DFT results

Task: estimate the r²SCAN result for the (101) o-zirconium(IV) nitride surface (terminated by ZrN over N).
Answer: occupied surface-state energy relative to the VBM 0.37 eV, energy separation of unfilled surface states below the conduction-band bottom 0.63 eV and scalar surface stress ½ Tr f (positive if tensile) -1.4 N/m